Calculated properties

1. m-hafnium oxide, neutral Hf monovacancy (VHf), 24-site supercell: r²SCAN computed widest DOS gap near the Fermi level E_F 4.231 eV, computed energy separation between the highest filled and lowest empty states 0.000 eV [measured: undoped HfO2 (monoclinic, P21/c): band gap = 6.0 eV (approximate)]
2. ordered AlP0.6As0.4 (R3m, #160), Sn replacing As (SnAs) (site 1 of 2), sublattice concentration 1/8: PBE0 computed widest DOS gap near the Fermi level E_F 0.638 eV, computed energy separation between the highest filled and lowest empty states 0.000 eV
3. NaNCO (R3m, #160), neutral N monovacancy (VN), 52-site supercell: r²SCAN computed widest DOS gap near the Fermi level E_F 4.428 eV, computed energy separation between the highest filled and lowest empty states 0.000 eV
4. SnSi2O6 (C2, #5): r²SCAN computed widest DOS gap near the Fermi level E_F 4.022 eV, computed energy separation between the highest filled and lowest empty states 4.022 eV
5. GeSb2Te4, sheet: PBEsol computed widest DOS gap near the Fermi level E_F 0.331 eV, computed energy separation between the highest filled and lowest empty states 0.331 eV
6. ordered Mg0.2Zn0.8S (R3m, #160), P replacing S (PS) (site 2 of 5), 6.67% P-doped: WC computed widest DOS gap near the Fermi level E_F 1.588 eV, computed energy separation between the highest filled and lowest empty states 0.000 eV
7. ordered Sn0.125Ge0.125Si0.75O2 (C2, #5): LDA computed widest DOS gap near the Fermi level E_F 3.917 eV, computed energy separation between the highest filled and lowest empty states 3.917 eV
8. HfSnO4 (Cmmm, #65): HSE06 computed widest DOS gap near the Fermi level E_F 4.033 eV, computed energy separation between the highest filled and lowest empty states 4.033 eV